Calculated properties

1. TlTiSbO6 (P312): DFT (r2SCAN) mass density 7.07 g/cc, energy relative to competing phases 31 meV/atom, cohesive energy 4.84 eV per atom
2. Ag2BeGeO4 (I-4): MPB, on r2SCAN with the gap of HSE06 short-wavelength limit of anomalous group-velocity dispersion in a waveguide 812 nm
3. Sc12Co5Al (Immm): r2SCAN, from the optical spectrum plasma frequency of the Drude term 1.23 eV
4. half-Heusler LiMgSb: DFT (r2SCAN) bulk modulus 40 GPa